DFT results

| compound | symmetry | system | theory | density of states within about 0.2 eV of the Fermi energy [states/eV per atom] | spin polarization near EF [%] | C11 [GPa] | C12 [GPa] | C13 [GPa] | C33 [GPa] |
|---|---|---|---|---|---|---|---|---|---|
| Zn₄CoNb₅ | P4/mmm | on the lattice of Hf5CoZn4 | GGA-PBEsol | 1.091 | -5.20 | 49.96 | 131.8 | 132.6 | 52.27 |